| crystal | method | remark | segregation energy referenced to the solute's lowest-energy site in bulk Cu (negative values favor segregation) [eV] |
|---|---|---|---|
| C diffusion along the Σ7(321)[-111] STGB in fcc Cu | DFT-r2SCAN | this method missed its lab check | -0.70 |